an isolated Mn atom on a single WS2 layer was studied in r2SCAN+rVV10 (remark: functionals disagree on its spin), where its nearest-neighbour distance to S at the preferred adsorption site equals 2.49 Å, its height h at the preferred adsorption site, above the top atom of the clean surface equals 1.73 Å, its atoms-in-molecules (AIM) charge at the lowest-energy site equals 0.66 e and its unsigned Hirshfeld spin moment of the adatom in its ground-state adsorption site equals 5.09 μB.